C on O's site next to Y on Hf's site in monoclinic HfO2 [P21/c] (charge +2, spin 1/2, on the O site with 3 Hf at a mean 2.08 Å, about C1 symmetry) was studied in DD-PBE0 on HSE06 geometries, where its net unpaired spin on all carbon atoms combined equals 0.54 electrons, its net unpaired spin on all hafnium atoms combined equals 0.17 electrons, its net unpaired spin on all oxygen atoms combined equals 0.29 electrons and its net unpaired spin on all yttrium atoms combined equals 0.00 electrons.
Within PBEsol on HSE06 geometries, a nearest-neighbor Si_C–Ti_Si pair in 4H-SiC [P6_3mc] (4H structure, defect charge +3, electron spin 1/2, C and Si lattice sites both quasicubic, nearly Cs-symmetric) (remark: the ground state is unsure) is found to have a net unpaired spin on all carbon atoms combined of 0.20 electrons, a net unpaired spin on all silicon atoms combined of 0.28 electrons and a net unpaired spin on all titanium atoms combined of 0.52 electrons.